Computed values

Ti8Al4CN3 (P-3m1), (10-12) surface by r2SCAN => electron work function 3.67 eV
HfCuGa (#194) by r2SCAN, for its lowest face => surface energy 1.68 J m-2, Φ 4.09 eV
LaMgAg (P-62m) by r2SCAN => formation enthalpy -0.27 eV atom⁻¹
Ta6V3Ni3C2 (#44) by r2SCAN => rigidity modulus 133 GPa, modulus of elasticity 339 GPa
MnTaO4 (P-1), (111) surface by r2SCAN => VBM depth below vacuum 6.31 eV
La5Si3 (P63/mcm) by r2SCAN+rVV10 (remark: the magnetic order is undecided) => total magnetic moment per atom 0.30 μB per atom
Co2Pd3 (#166) by r2SCAN => calculated band-gap energy 0.00 eV
praseodymium orthotantalate (PrTaO4) (#14) by r2SCAN+rVV10 => volume 13.3 Å^3/atom